Computed values

When the O_i–H_i center in 4H-silicon carbide (4H polytype, charge +1, on the C site with 4 Si at 1.88 to 1.90 Å) is calculated with r2SCAN meta-GGA (remark: such values missed their lab check; the frozen core may make Si's shifts 10 to 20% too large), the initial-state Si 2p core-level shift ΔEB with respect to the perfect crystal for the atom at 1.6 Å from the defect centre is 1.19 eV, the initial-state Si 2p core-level binding-energy shift relative to the perfect crystal, averaged over 2 atoms 2.3 Å from the defect center is 0.19 eV, the initial-state Si 2p core-level shift ΔEB with respect to the perfect crystal for the atom at 2.6 Å from the defect centre is 1.17 eV and the initial-state Si 2p core-level binding-energy shift relative to the perfect crystal, averaged over 2 atoms 3.1 Å from the defect center is 0.47 eV.
We ran r2SCAN meta-GGA on a Ge_i center in diamond cubic silicon in Fd-3m (charge +2) (remark: such values missed their lab check; one k-point can split like atoms by about 0.3 eV; the frozen core may make Si's shifts 10 to 20% too large) and found that its initial-state Si 2p core-level binding-energy shift relative to the perfect crystal, averaged over 4 atoms 2.5 Å from the defect center is 1.16 eV, its initial-state Si 2p core-level binding-energy shift relative to the perfect crystal, averaged over 6 atoms 2.8 Å from the defect center is 0.96 eV and its initial-state Si 2p core-level binding-energy shift relative to the perfect crystal, averaged over 5 atoms 4.5 Å from the defect center is 0.54 eV.
We ran r2SCAN meta-GGA on interstitial H next to interstitial O in zinc-blende SiGe in F-43m (an ordered alloy, charge +1) (remark: such values missed their lab check; one k-point can split like atoms by about 0.3 eV; the frozen core may make Si's shifts 10 to 20% too large) and found that its initial-state Si 2p core-level shift ΔEB with respect to the perfect crystal for the atom at 1.9 Å from the defect centre is 0.90 eV, its initial-state Si 2p core-level shift ΔEB with respect to the perfect crystal for the atom at 2.8 Å from the defect centre is 0.28 eV, its initial-state Si 2p core-level shift ΔEB with respect to the perfect crystal for the atom at 3.1 Å from the defect centre is 0.37 eV, its initial-state Si 2p core-level shift ΔEB with respect to the perfect crystal for the atom at 3.3 Å from the defect centre is 0.25 eV, its initial-state Si 2p core-level shift ΔEB with respect to the perfect crystal for the atom at 3.6 Å from the defect centre is 0.30 eV and its initial-state Si 2p core-level shift ΔEB with respect to the perfect crystal for the atom at 3.8 Å from the defect centre is 0.30 eV.
We ran r2SCAN meta-GGA on the F_i–Zr_Si center in low quartz (silicon dioxide) (charge -1) (remark: such values missed their lab check) and found that its initial-state Si 2p core-level shift ΔEB with respect to the perfect crystal for the atom at 3.0 Å from the defect centre is -1.37 eV, its initial-state O 1s core-level shift ΔEB with respect to the perfect crystal for the atom at 3.1 Å from the defect centre is -0.74 eV, its initial-state O 1s ΔBE referenced to the defect-free host (1 atom, distance to defect center 3.2 Å, algebraic minimum over 2 nonequivalent sites at that distance) is -0.99 eV, its initial-state ΔEB(O 1s) w.r.t. perfect crystal (one atom at r = 3.2 Å from defect center, higher-valued of 2 site types at this r) is -0.93 eV, its initial-state Si 2p core-level shift ΔEB with respect to the perfect crystal for the atom at 3.3 Å from the defect centre is -0.76 eV and its initial-state O 1s core-level shift ΔEB with respect to the perfect crystal for the atom at 3.4 Å from the defect centre is -0.81 eV.
When Mg on Si's site next to interstitial H in β-Si3N4 in P63/m (charge -1) is calculated with r2SCAN meta-GGA (remark: such values missed their lab check), the initial-state Si 2p core-level shift ΔEB with respect to the perfect crystal for the atom at 3.6 Å from the defect centre is -1.03 eV, the initial-state Si 2p core-level shift ΔEB with respect to the perfect crystal for the atom at 3.7 Å from the defect centre is -1.00 eV and the initial-state Si 2p core-level shift ΔEB with respect to the perfect crystal for the atom at 3.9 Å from the defect centre is -1.00 eV.
When the H_i–P_Si center in sinoite (disilicon dinitride oxide) (charge -2) is calculated with r2SCAN meta-GGA (remark: such values missed their lab check), the average initial-state Si 2p core-level shift (CLS, binding-energy scale) from pristine bulk for 2 atoms in the shell 2.9 Å from the defect center, higher in value of the shell's 2 environments is -1.42 eV, the initial-state Si 2p core-level shift ΔEB with respect to the perfect crystal for the atom at 3.0 Å from the defect centre is -1.42 eV, the initial-state N 1s core-level shift ΔEB with respect to the perfect crystal for the atom at 3.1 Å from the defect centre is -1.25 eV, the initial-state Si 2p core-level shift ΔEB with respect to the perfect crystal for the atom at 3.5 Å from the defect centre is -2.37 eV, the initial-state O 1s ΔBE referenced to the defect-free host (1 atom, distance to defect center 3.6 Å, algebraic minimum over 2 nonequivalent sites at that distance) is -1.28 eV and the initial-state ΔEB(O 1s) w.r.t. perfect crystal (one atom at r = 3.6 Å from defect center, higher-valued of 2 site types at this r) is -1.22 eV.